First-principles data

fluorinated α-Al2O3(0001), with 10.2 F per nm², ligand transfer F* + HCl → Cl* + HF, which hands Cl to a top Al atom (originally bonded to 2 O and 2 F), 1.37 nm² cell; rev-vdW-DF2//r2SCAN+rVV10 (remark: r2SCAN+rVV10 missed its lab check on barriers; no saddle was found; the starting site has a lower form); ΔE‡ relative to the adsorbed state: 0.54 eV; overall activation barrier including product desorption (maximum energy increase from any state to a subsequent one): 0.54 eV
low-cristobalite SiO2(101) with 4.9 single silanol groups per square nanometre, reaction O-GaEt2* + NH3 → O-GaEt(NH2)* + C2H6 (co-reactant's ligand exchange; following O-H* + GaEt3 → O-GaEt2* + C2H6; the grafted Ga is bonded to one O and one OH of the surface), periodic surface cell, 1.63 nm²; r2SCAN+rVV10 (remark: this method missed its lab check on barriers); transition-state energy relative to the adsorbed state: 1.15 eV; E_TS relative to separated reactants: 0.15 eV; ΔE‡_rev (adsorbed products): 0.85 eV
(2×1) phase of H-covered Ge(001), reaction H* + H* → H2(g) (recombinative desorption) with one atom from each of two neighbouring top atoms that aren't dimerised (GeH-H and GeH-H), periodic surface cell, 2.56 nm²; RPBE//r2SCAN+rVV10 (remark: r2SCAN+rVV10 missed its lab check on barriers; a lower path may exist); reaction barrier: 1.84 eV; ΔE‡_rev (adsorbed products): 2.15 eV
(100)-oriented Si0.5Ge0.5 with every surface dimer passivated as Si–OH and Ge–H, on alternate sides of the dimer row, etch step (*Ge)(*GeH)(*Si)Si(OH) + HF(g) + HF(g) → (*GeH)(*Si)SiF(OH) + *GeH + HF(g) (HF breaking the Si-Ge back bond, with a second HF as the proton's relay), silicon atom with starting bonds of 1.66 Å to oxygen, 2.36 Å to silicon and 2.39 and 2.47 Å to germanium, losing the 2.39 Å bond, 1.22 nm² simulation cell; HSE06-D3(BJ)//r2SCAN+rVV10 with a ωB97M-V cluster correction (remark: r2SCAN+rVV10 missed its lab check on barriers; one random arrangement of the alloy); intrinsic activation barrier (referenced to the adsorbed reactants): 1.96 eV; TS energy relative to isolated reactants: 0.64 eV; ΔE‡_rev (adsorbed products → TS): 1.76 eV
Cl-covered Si0.75Ge0.25(001)-2×1, strained to the lattice of Si (−1.0%), reaction SiCl2(g) + Cl* → SiCl3* (insertion in a surface bond) at a surface Si atom, 2.36 nm² cell; ωB97M-V//r2SCAN+rVV10 (remark: not checked against measurements; one random arrangement of the alloy); transition-state energy relative to the adsorbed state: 0.49 eV; E_TS relative to separated reactants: 0.19 eV; backward reaction barrier: 1.69 eV; overall kinetic barrier (largest cumulative energy climb between any state and a later one): 0.49 eV
Ru(0001) with 8.9×10¹⁴ cm⁻² F adsorbed on the terrace, etch step *RuO + *F → RuOF(g) (the Ru is an adatom, and takes F from the terrace), 1.01 nm^2 surface supercell; RPBE//r2SCAN+rVV10 (remark: not checked against measurements; a structure isn't fully relaxed; its electronic state is in doubt); E_a from the initial state of the path: 0.00 eV; barrier for the reverse step, starting from the adsorbed products: 1.33 eV
clean AlN(10-10) slab, etch step *AlCl2 + Cl2(g) → *AlCl2-Cl + Cl (on 1 Al and 1 N) (Cl2 splitting its Cl-Cl bond; once the site has reacted with 2 Cl2), 0.93 nm^2 surface supercell; r2SCAN+rVV10 (remark: not checked against measurements; a barrierless path may exist; a higher saddle may lie on the way; a lower path may exist; the saddle covers only a later part of the step); E_a from the initial state of the path: 0.13 eV; transition state energy with respect to the separated reactants: -3.19 eV
clean silicon (001) surface with a 2×1 reconstruction, reaction SiHCl3(g) → SiCl3* + H* (dissociative adsorption) at neighbouring atoms of two dimers in one row (bare Si and bare Si), periodic surface cell, 2.36 nm²; r2SCAN+rVV10 (remark: this method missed its lab check on barriers; the path was followed in a higher electronic state); transition-state energy relative to the adsorbed state: 0.28 eV; E_TS relative to separated reactants: -0.13 eV; backward reaction barrier: 2.26 eV; overall kinetic barrier (largest cumulative energy climb between any state and a later one): 0.28 eV
amorphous Si3N4 slab bearing 4.3 NH2 and 4.3 NH per square nanometer of surface, etch step (*N)2SiF2 + HF(g) + H2O(g) → (*N)SiF3 + *NH + H2O(g) (HF breaking the Si-N back bond, with H2O as the proton's relay; once the site has reacted with 1 HF), Si site with initial bond lengths Si-F 1.59, 1.61 Å and Si-N 1.73, 1.75 Å, breaking the 1.73 Å bond, 1.16 nm² cell; rev-vdW-DF2//r2SCAN+rVV10 (remark: r2SCAN+rVV10 missed its lab check on barriers; its edge-sharing tetrahedra may be unusually reactive; one patch of a glass that a learned potential made; one site of one small amorphous model; the surface is metastable, as it has a lower form); intrinsic activation barrier (referenced to the adsorbed reactants): 1.25 eV; TS energy relative to isolated reactants: 0.18 eV; ΔE‡_rev (adsorbed products → TS): 0.76 eV
hydroxylated m-ZrO2(-111), bridging OH coverage 4.5 nm⁻², reaction O-H* + RuCpEt(CO)2 → O-RuEt(CO)2* + CpH (RuCpEt(CO)2 = dicarbonyl(cyclopentadienyl)(ethyl)ruthenium), simulation cell cross-section 1.33 nm²; rev-vdW-DF2//r2SCAN+rVV10 (remark: r2SCAN+rVV10 missed its lab check on barriers); ΔE‡ (from the adsorbed state): 1.24 eV; E_TS relative to the separated reactants: 0.52 eV
clean silicon (001) surface with a 2×1 reconstruction, reaction GeH4(g) → GeH3* + H* (dissociative adsorption; GeH3 goes to the C atom and H to the Si atom) at the two atoms of one dimer (bare Si and bare C), periodic surface cell, 2.36 nm²; r2SCAN+rVV10 (remark: this method missed its lab check on barriers); transition-state energy relative to the adsorbed state: 0.32 eV; E_TS relative to separated reactants: -0.12 eV; backward reaction barrier: 1.92 eV; overall kinetic barrier (largest cumulative energy climb between any state and a later one): 0.32 eV
hydroxylated monoclinic-phase HfO2 (-111), OH site density 2.3 per nm² terminal plus 2.3 per nm² bridging, reaction O-MoF5* + H2O → O-MoF4(OH)* + HF (co-reactant's ligand exchange; following O-H* + MoF6 → O-MoF5* + HF; the grafted Mo is bonded to two O of the surface), periodic surface cell, 1.31 nm²; ωB97M-V//r2SCAN+rVV10 (remark: r2SCAN+rVV10 missed its lab check on barriers; a higher saddle may lie on the way; the barrier may be largely the molecule's release from another site; the reference surface relaxed to a lower form); transition-state energy relative to the adsorbed state: 1.98 eV; E_TS relative to separated reactants: 0.62 eV; ΔE‡_rev (adsorbed products): 0.97 eV
hydroxylated wurtzite ZnO(0001), with 5.6 bridging OH per nm², reaction O-H* + AlCl3 → O-AlCl2* + HCl (first ligand exchange), 1.08 nm² cell; HSE06-D3(BJ)//r2SCAN+rVV10 (remark: r2SCAN+rVV10 missed its lab check on barriers; the polar slab has an unscreened field); ΔE‡ (from an intermediate): 2.39 eV; E_TS relative to separated reactants: -2.27 eV; E_a,rev (from an intermediate): 1.77 eV
otherwise clean Si(001)-2×1, with one Sn atom just under the site, reaction H* + H* → H2(g) (recombinative desorption) at the two atoms of one dimer (Si-H and Si-H), 2.36 nm² cell; RPBE//r2SCAN+rVV10 (remark: r2SCAN+rVV10 missed its lab check on barriers); reaction barrier: 2.33 eV; ΔE‡_rev (adsorbed products): 0.66 eV
Co(0001) clean surface, reaction MoCl4* → MoCl3* + Cl* (further dissociation; following MoCl5 → MoCl4* + Cl*; the grafted Mo is bonded to seven Co of the surface), periodic surface cell, 0.84 nm²; r2SCAN+rVV10 (remark: not checked against measurements); reaction barrier: 0.26 eV; backward reaction barrier: 0.03 eV; overall kinetic barrier (largest cumulative energy climb between any state and a later one): 0.26 eV
wurtzite CoO(0001) with 5.7 bridging OH per nm² (a model of cobalt's native oxide), reaction O-H* + hexyne → O-(hexyne·H)* (hexyne = 3-hexyne), 1.40 nm² cell; r2SCAN+rVV10 (remark: this method missed its lab check on barriers; a lower path may exist); ΔE‡ (from the adsorbed state): 1.15 eV; E_TS relative to the separated reactants: 0.40 eV